Calculated properties

HSEsol predicts that double perovskite Cs2CuSbBr6 has a calculated lowest direct bandgap of 2.38 eV, a calculated density of 4.87 g cm⁻³ and a formation energy ΔEcp relative to the most competing phases of 33 meV/atom.

r2SCAN predicts that Sc2Mn3Rh (R-3m) has a calculated density of 6.02 g cm⁻³, a formation energy ΔEcp relative to the most competing phases of 33 meV/atom, an energy of cohesion of 4.26 eV per atom and a total density of states (TDOS) at EF of 0.73 per eV per atom.

HSE06 predicts that BaSr2Bi2 (P-3m1, no. 164) has a calculated bandgap energy of 1.34 eV.

r2SCAN gives Zr3Mo2Ge3B (P63/mcm) a calculated density of 7.97 g cm⁻³, a formation energy ΔEcp relative to the most competing phases of 43 meV/atom, an energy of cohesion of 5.82 eV per atom and a total density of states (TDOS) at EF of 0.44 per eV per atom.